First-principles data

KNaCoCl4 (space group P21/m) by r2SCAN+U+rVV10 → V/N 25.6 Å³ per atom
CaPdTe (space group P6₃mc) by DFT (r2SCAN) → interband ε_2 at 0.5 eV 3.5, interband ε_2 at 0.75 eV 2.8, interband ε_2 at 1 eV 2.6, interband ε_2 at 1.25 eV 2.8, interband ε_2 at 1.5 eV 3.7, interband ε_2 at 2 eV 7.8
Ba₂CuAu₂ (space group C2/m) by DFT (r2SCAN) → absorption cross section per unit volume of a small sphere in water from 400 to 700 nm 31 μm²/μm³, absorption cross section per unit volume of a small sphere in water from 700 to 1350 nm 8.0 μm²/μm³
La₄Bi₃Sb (space group P2/c) by r2SCAN+rVV10 → V/N 36.0 Å³ per atom
Sr3Cr2O8 (space group P-1) by r2SCAN+U → electron effective mass at 10° from [011̄] 3.3 m₀, m_e* (10° from [100]) 11 m₀
NaHoWO₄(SeO₄) (space group I4̄) by r2SCAN shifted to the HSE06 gap (remark: 4f levels left out) → energy at which direct absorption first reaches 1 per micrometre 6.03 eV, theoretical absorption onset energy minus bandgap 0.01 eV, energy at which direct absorption first reaches 10 per micrometre 6.13 eV, α_direct at λ = 589 nm 0.00 per μm, limiting efficiency of a 0.5-micrometre-thick solar cell based on the direct absorption spectrum 0.0 %
Y₅Mg₄Hf (space group P4/mmm) by DFT (r2SCAN) (remark: metallic, and in good metals electrons carry most of the heat) → ratio of bulk modulus to shear modulus 1.75, speed of longitudinal sound waves 4.38 km/s, transverse sound velocity 2.49 km/s, Debye-averaged speed of sound 2.77 km/s, T_Debye 273 K, κ_min 0.57 W/(m·K)
Sc₃Mn₂RhSi₃ (space group Amm2) by DFT (r2SCAN) → DOS at E_F 0.45 per eV per atom
Na₃VO₄·3H₂O (space group R3) by DFT (r2SCAN) → electron effective mass m_n* (density of states) 10 m₀, effective density of states in the conduction band at room temperature 8.5e+20 per cm³, splitting between the lowest and second-lowest conduction bands 0.00 eV, effective hole mass 12 m₀, m*_DOS,h 21 m₀, N_v at room temperature 2.3e+21 per cm³
Ba₆SbSe₄ (space group Cmcm) by r2SCAN+rVV10 → total spin mag. moment incl. SO coupling 0.95 μB per formula unit
rutile titanium(IV) oxide by DFT (r2SCAN) → magnitude of the O quadrupole coupling constant 1.61 MHz, highest pure quadrupole resonance frequency of oxygen 0.431 MHz
LuAgO2 (space group P63/mmc) by DFT (r2SCAN) → in-plane (ab) electron effective mass 0.83 m₀, c-axis electron effective mass 0.32 m₀
Sc₂NiSi (space group Amm2) by DFT (r2SCAN) → interband ε_2 at 3 eV 10, interband ε_2 at 5 eV 6.8
RbRhSeS (space group R3m) by DFT (r2SCAN) → n(Rb 4p) per atom summed over filled states 6.0, VBM-referenced center of mass of the occupied Rb 4p partial DOS -11.75 eV, n(Rh 4d) per atom summed over filled states 7.9, VBM-referenced center of mass of the occupied Rh 4d partial DOS -2.23 eV, n(Se 4p) per atom summed over filled states 4.5, VBM-referenced center of mass of the occupied Se 4p partial DOS -3.01 eV
NaFe(SO4)F·2H2O (space group P21/m) by r2SCAN+U → second-order elastic constant C46 -10.2 GPa
BaAs₃ (space group C2/m) by r2SCAN+rVV10 → shear modulus 25.6 GPa, Young's modulus 64.0 GPa, Poisson's coefficient ν 0.25, mass per unit volume 5.48 g/cm3, bulk modulus under hydrostatic loading 42.3 GPa, elastic anisotropy index Aᵁ 0.23